Calculated properties

Q: What does r²SCAN+rVV10 give for layered hexagonal (held flat) AlN with Sc on 41.7% of the cation sites (clamped to the wurtzite phase's (0001) plane at -1% biaxial strain, one quasi-random Al28Sc20N48 cell)?
A: The effective coordination number of Al is 3.5, the mean bond length of Al is 1.852 Å, the effective coordination number of Sc is 4.2, the mean bond length of Sc is 2.035 Å, the effective coordination number of N is 3.6 and the mean bond length of N is 1.913 Å.

Q: What does r²SCAN+rVV10 give for aluminum and niobium co-doped o-HfO2 (Pbcn), dopant contents 6.25% Al and 6.25% Nb of cation sites (fully relaxed, single Hf28Al2Nb2O64 SQS)?
A: The effective coordination number of Al is 5.8, the mean bond length of Al is 1.953 Å, the effective coordination number of Hf is 5.8, the mean bond length of Hf is 2.077 Å, the effective coordination number of Nb is 5.6 and the mean bond length of Nb is 1.981 Å.

Task: estimate the r²SCAN+rVV10 result for zincblende Al0.83Sc0.17N with 16.7% Gd cation substitution (fully relaxed, single Al32Sc8Gd8N48 SQS).
Answer: effective coordination number of Al 4.0, mean bond length of Al 1.920 Å, effective coordination number of Sc 4.0, mean bond length of Sc 2.075 Å, effective coordination number of Gd 4.0 and mean bond length of Gd 2.239 Å

Q: What does r²SCAN+rVV10 give for the antipolar Pbca phase of Hf0.5Zr0.5O2 with Al substituted on 6.25% of the cation sites and 1.56% of the O sites vacant for charge compensation (in-plane lattice fixed to the polar phase's (111) plane at -1% biaxial strain, most stable orientation of this phase, one Hf15Zr15Al2O63 special quasirandom structure)?
A: The effective coordination number of Al is 5.1, the mean bond length of Al is 1.930 Å, the effective coordination number of Hf is 6.8, the mean bond length of Hf is 2.125 Å, the effective coordination number of Zr is 6.7 and the mean bond length of Zr is 2.134 Å.

Task: estimate the r²SCAN+rVV10 result for wurtzite AlN with Sr on 4.17% of the cation sites and Sn on 4.17% of the cation sites (stress-free, one quasi-random Al44Sr2Sn2N48 cell).
Answer: effective coordination number of Al 4.0, mean bond length of Al 1.898 Å, effective coordination number of Sr 4.0, mean bond length of Sr 2.344 Å, effective coordination number of Sn 4.0 and mean bond length of Sn 2.044 Å

Q: What does r²SCAN+rVV10 give for (Al, Nb) co-doped monoclinic ZrO2 (P21/c) with 12.5% Al and 12.5% Nb on the cation sites (fully relaxed, single Zr24Al4Nb4O64 SQS)?
A: The effective coordination number of Al is 5.2, the mean bond length of Al is 1.920 Å, the effective coordination number of Zr is 6.5, the mean bond length of Zr is 2.127 Å, the effective coordination number of Nb is 6.1 and the mean bond length of Nb is 2.021 Å.

Q: What does r²SCAN+rVV10 give for a rocksalt (RS) Al0.75Sc0.25N supercell with substitutional doping of 2.08 Mg per 100 cations and 2.08 O per 100 anions (fully relaxed, single Al35Sc12MgN47O SQS)?
A: The effective coordination number of Al is 5.9, the mean bond length of Al is 2.055 Å, the effective coordination number of Sc is 5.9, the mean bond length of Sc is 2.151 Å, the effective coordination number of Mg is 5.9 and the mean bond length of Mg is 2.124 Å.

Task: estimate the r²SCAN+rVV10 result for layered hexagonal (held flat) AlN with B on 12.5% of the cation sites (stress-free, one quasi-random Al42B6N48 cell).
Answer: effective coordination number of Al 4.0, mean bond length of Al 1.898 Å, effective coordination number of B 2.9, mean bond length of B 1.544 Å, effective coordination number of N 3.2 and mean bond length of N 1.792 Å

Q: What does r²SCAN+rVV10 give for wurtzite AlN with Ca on 8.33% of the cation sites and Zr on 8.33% of the cation sites ((0001) film at -3% biaxial strain, one quasi-random Al40Ca4Zr4N48 cell)?
A: The effective coordination number of Al is 3.9, the mean bond length of Al is 1.877 Å, the effective coordination number of Ca is 4.0, the mean bond length of Ca is 2.222 Å, the effective coordination number of Zr is 4.1 and the mean bond length of Zr is 2.048 Å.

Q: What does r²SCAN+rVV10 give for zincblende AlN with 16.7% Er cation substitution (fully relaxed, single Al40Er8N48 SQS)?
A: The effective coordination number of Al is 4.0, the mean bond length of Al is 1.908 Å, the effective coordination number of Er is 4.0, the mean bond length of Er is 2.183 Å, the effective coordination number of N is 3.7 and the mean bond length of N is 1.926 Å.

Q: What does r²SCAN+rVV10 give for (Zn, Si) co-doped layered hexagonal AlN with 25% Zn and 25% Si on the cation sites, layers held flat (fully relaxed, single Al24Zn12Si12N48 SQS)?
A: The effective coordination number of Al is 4.3, the mean bond length of Al is 1.929 Å, the effective coordination number of Zn is 4.4, the mean bond length of Zn is 2.053 Å, the effective coordination number of Si is 3.9 and the mean bond length of Si is 1.800 Å.

Task: estimate the r²SCAN+rVV10 result for zincblende Al0.83Sc0.17N with 12.5% Y cation substitution (fully relaxed, single Al34Sc8Y6N48 SQS).
Answer: effective coordination number of Al 4.0, mean bond length of Al 1.915 Å, effective coordination number of Sc 4.0, mean bond length of Sc 2.073 Å, effective coordination number of Y 4.0 and mean bond length of Y 2.203 Å

Task: estimate the r²SCAN+rVV10 result for monoclinic P21/c ZrO2 with 18.8% cation-site Al doping and 4.69% of O sites vacant for charge compensation (fully relaxed, single Zr26Al6O61 SQS).
Answer: effective coordination number of Al 4.7, mean bond length of Al 1.863 Å, effective coordination number of Zr 6.4, mean bond length of Zr 2.126 Å, effective coordination number of O 3.0 and mean bond length of O 2.062 Å

Task: estimate the r²SCAN+rVV10 result for wurtzite AlN with Ca on 8.33% of the cation sites and Ta on 4.17% of the cation sites (stress-free, one quasi-random Al42Ca4Ta2N48 cell).
Answer: effective coordination number of Al 3.9, mean bond length of Al 1.898 Å, effective coordination number of Ca 4.1, mean bond length of Ca 2.241 Å, effective coordination number of Ta 3.9 and mean bond length of Ta 1.936 Å

Q: What does r²SCAN+rVV10 give for the tetragonal polymorph of HfO2 (P42/nmc) with 6.25% of its cation sites taken by Al and 6.25% by Ta (in-plane lattice fixed to the polar phase's (001) plane at 0% biaxial strain, most stable orientation of this phase, one Hf28Al2Ta2O64 special quasirandom structure) (remark: the tetragonal cell is distorted, and is tetragonal only on average)?
A: The effective coordination number of Al is 4.0, the mean bond length of Al is 1.795 Å, the effective coordination number of Hf is 6.3, the mean bond length of Hf is 2.111 Å, the effective coordination number of Ta is 6.3 and the mean bond length of Ta is 2.025 Å.

Q: What does r²SCAN+rVV10 give for a rocksalt (RS) Al0.67Sc0.33N supercell with substitutional doping of 8.33 Be per 100 cations and 8.33 O per 100 anions (fully relaxed, single Al28Sc16Be4N44O4 SQS)?
A: The effective coordination number of Al is 5.8, the mean bond length of Al is 2.056 Å, the effective coordination number of Sc is 5.9, the mean bond length of Sc is 2.155 Å, the effective coordination number of Be is 3.0 and the mean bond length of Be is 1.735 Å.

Q: What does r²SCAN+rVV10 give for AlN (wurtzite), Ca content 25% and Zr content 25% of cation sites (fully relaxed, single Al24Ca12Zr12N48 SQS)?
A: The effective coordination number of Al is 3.9, the mean bond length of Al is 1.916 Å, the effective coordination number of Ca is 4.1, the mean bond length of Ca is 2.321 Å, the effective coordination number of Zr is 3.8 and the mean bond length of Zr is 2.074 Å.

Q: What does r²SCAN+rVV10 give for wurtzite-type AlN with gadolinium substituted on 33.3% of the cation sites ((0001) film, εxx = εyy = +2%, single SQS cell (Al32Gd16N48))?
A: The effective coordination number of Al is 3.9, the mean bond length of Al is 1.938 Å, the effective coordination number of Gd is 4.1, the mean bond length of Gd is 2.279 Å, the effective coordination number of N is 3.3 and the mean bond length of N is 1.983 Å.

Task: estimate the r²SCAN+rVV10 result for Al,Gd-codoped m-ZrO2 (P21/c), 3.12% Al and 3.12% Gd per cation site, compensating V_O on 1.56% of O sites (fully relaxed, single Zr30AlGdO63 SQS).
Answer: effective coordination number of Al 4.9, mean bond length of Al 1.905 Å, effective coordination number of Zr 6.6, mean bond length of Zr 2.139 Å, effective coordination number of Gd 6.8 and mean bond length of Gd 2.288 Å

Q: What does r²SCAN+rVV10 give for In-doped layered hexagonal Al0.83Sc0.17N (8.33% of cation sites, layers held flat) (fully relaxed, single Al36Sc8In4N48 SQS)?
A: The effective coordination number of Al is 4.5, the mean bond length of Al is 1.966 Å, the effective coordination number of In is 4.9, the mean bond length of In is 2.152 Å, the effective coordination number of Sc is 4.9 and the mean bond length of Sc is 2.103 Å.

Q: What does r²SCAN+rVV10 give for Hf-doped wurtzite Al0.67Sc0.33N with Hf on 12.5% of cation sites and charge-compensating vacancies on 4.17% of cation sites (fully relaxed, single Al24Sc16Hf6N48 SQS)?
A: The effective coordination number of Al is 3.9, the mean bond length of Al is 1.909 Å, the effective coordination number of Sc is 4.2, the mean bond length of Sc is 2.106 Å, the effective coordination number of Hf is 4.4 and the mean bond length of Hf is 2.083 Å.

Q: What does r²SCAN+rVV10 give for Lu-doped layered hexagonal AlN (16.7% of cation sites, layers held flat) (in-plane lattice fixed to that of wurtzite (0001) at -3% biaxial strain, one Al40Lu8N48 special quasirandom structure)?
A: The effective coordination number of Al is 3.2, the mean bond length of Al is 1.778 Å, the effective coordination number of Lu is 4.0, the mean bond length of Lu is 2.094 Å, the effective coordination number of N is 3.0 and the mean bond length of N is 1.795 Å.

Task: estimate the r²SCAN+rVV10 result for In-doped layered hexagonal AlN (33.3% of cation sites, layers held flat) (in-plane lattice fixed to that of wurtzite (0001) at +3% biaxial strain, one Al32In16N48 special quasirandom structure).
Answer: effective coordination number of Al 3.7, mean bond length of Al 1.893 Å, effective coordination number of In 4.1, mean bond length of In 2.115 Å, effective coordination number of N 3.5 and mean bond length of N 1.940 Å

Task: estimate the r²SCAN+rVV10 result for AlN (wurtzite), Be content 12.5% and Sn content 12.5% of cation sites (fully relaxed, single Al36Be6Sn6N48 SQS).
Answer: effective coordination number of Al 4.0, mean bond length of Al 1.891 Å, effective coordination number of Sn 4.0, mean bond length of Sn 2.034 Å, effective coordination number of Be 3.9 and mean bond length of Be 1.829 Å

Task: estimate the r²SCAN+rVV10 result for wurtzite-type AlN with yttrium substituted on 16.7% of the cation sites ((0001) film, εxx = εyy = +2%, single SQS cell (Al40Y8N48)).
Answer: effective coordination number of Al 3.9, mean bond length of Al 1.924 Å, effective coordination number of Y 4.2, mean bond length of Y 2.232 Å, effective coordination number of N 3.7 and mean bond length of N 1.942 Å

Q: What does r²SCAN+rVV10 give for AlN (wurtzite), Mg content 25% and Si content 25% of cation sites (fully relaxed, single Al24Mg12Si12N48 SQS)?
A: The effective coordination number of Al is 3.9, the mean bond length of Al is 1.885 Å, the effective coordination number of Mg is 3.9, the mean bond length of Mg is 2.035 Å, the effective coordination number of Si is 3.7 and the mean bond length of Si is 1.758 Å.

Task: estimate the r²SCAN+rVV10 result for the layered hexagonal polymorph of Al0.67Sc0.33N (kept unbuckled) with calcium on 18.8% of the metal sites and 6.25% of the nitrogen sites vacant for charge balance (fully relaxed, single Al23Sc16Ca9N45 SQS).
Answer: effective coordination number of Al 4.0, mean bond length of Al 1.956 Å, effective coordination number of Sc 4.5, mean bond length of Sc 2.122 Å, effective coordination number of Ca 4.2 and mean bond length of Ca 2.312 Å

Task: estimate the r²SCAN+rVV10 result for In-doped rocksalt Al0.75Sc0.25N with 8.33% of the cation sites substituted (fully relaxed, single Al32Sc12In4N48 SQS).
Answer: effective coordination number of Al 5.8, mean bond length of Al 2.069 Å, effective coordination number of Sc 5.9, mean bond length of Sc 2.168 Å, effective coordination number of In 5.9 and mean bond length of In 2.207 Å

Q: What does r²SCAN+rVV10 give for wurtzite AlN co-doped with Mg on 4.17% of cation sites and O on 4.17% of anion sites (fully relaxed, single Al46Mg2N46O2 SQS)?
A: The effective coordination number of Al is 4.0, the mean bond length of Al is 1.887 Å, the effective coordination number of Mg is 4.0, the mean bond length of Mg is 2.020 Å, the effective coordination number of N is 4.0 and the mean bond length of N is 1.889 Å.

Q: What does r²SCAN+rVV10 give for AlN in the NaCl (B1) structure containing 12.5% magnesium and 12.5% silicon on the metal sites (fully relaxed, single Al36Mg6Si6N48 SQS)?
A: The effective coordination number of Al is 5.9, the mean bond length of Al is 2.019 Å, the effective coordination number of Si is 5.9, the mean bond length of Si is 1.936 Å, the effective coordination number of Mg is 5.9 and the mean bond length of Mg is 2.096 Å.

Task: estimate the r²SCAN+rVV10 result for zb-AlN:Ca,Ge with Ca on 12.5% and Ge on 12.5% of cation sites (fully relaxed, single Al36Ca6Ge6N48 SQS).
Answer: effective coordination number of Al 3.9, mean bond length of Al 1.900 Å, effective coordination number of Ge 3.9, mean bond length of Ge 1.881 Å, effective coordination number of Ca 4.0 and mean bond length of Ca 2.236 Å

Q: What does r²SCAN+rVV10 give for the anatase polymorph of TiO2 with substitution of 1 Ti by Al and 1 O by Cl in every 16 formula units (lowest-energy configuration found, zero stress, space group P1) (remark: not checked against measurements)?
A: The effective coordination number of Al is 5.1, the largest displacement of Al from its ideal site is 0.19 Å, the largest displacement of O from its ideal site is 0.34 Å and the largest displacement of Cl from its ideal site is 0.69 Å.